Computed values

compound & space group & system & theory & magnetization M [μB/atom] \\
\hline
trigonal F$_{6}$HgLiNi & P-31c, #163 & - & r2SCAN & 0.00 \\
Heusler Co$_{2}$GeZn & - & constrained to the FeCo$_{2}$Ge lattice & PBE & 0.03 \\